transition-state theory on r2SCAN+rVV10 with PBEsol's prefactor run on Ge adatom on Rh(110) (remark: this method missed its lab check on barriers; the slab's magnetism may be an artefact) finished: adatom hop rate per path along the easy diffusion direction at 25 °C = 1.5e+07 s⁻¹, adatom hop rate per path along the easy diffusion direction at 100 °C = 1.6e+08 s⁻¹, adatom hop rate per path along the easy diffusion direction at 250 °C = 2.3e+09 s⁻¹, adatom hop rate per path along the easy diffusion direction at 400 °C = 1e+10 s⁻¹
DD-PBE0 on HSE06 geometries run on monoclinic hafnia in P2_1/c, No. 14, C–Sc defect pair (C(O)–Sc(Hf)), charge 0, spin 1/2, on the O site with 3 Hf at a mean 2.08 Å, about C1 symmetry, nucleus: Hf with 6 O at 2.01 to 2.29 Å and 1 C at 2.49 Å, 2.49 Å from the atom with the most spin finished: spin density integrated over the atom's Voronoi cell = 0.073 electrons
rev-vdW-DF2 run on α-cristobalite SiO2(101) surface with 4.9 single silanol groups per nm², band of the torsion of OH bonded to B (mixed with the torsion of OH bonded to Si; the higher in wavenumber of 2 such; one mode per cell) at the reacting site before the step B-O-H* + Hf(NMe2)4 → B-O-Hf(NMe2)3* + HNMe2 (earlier: BCl3 binds at O-H and loses Cl as HCl, then H2O replaces the grafted group's Cl with OH, releasing HCl (twice)), 1.6 nm² supercell (remark: such values missed their lab check in r2SCAN+rVV10) finished: harmonic vibrational frequency = 544 cm⁻¹
HSE06 on r2SCAN geometries run on 4H-SiC (P63mc) with Pb on 1.56% of the Si sites (7.6×10²⁰ cm⁻³), periodic array of neutral dopants, site beside 4 C (hexagonal), at the undoped r2SCAN lattice, site symmetry 3m, no spin-orbit coupling (remark: not checked against measurements) finished: theoretical undoped host band gap = 3.136 eV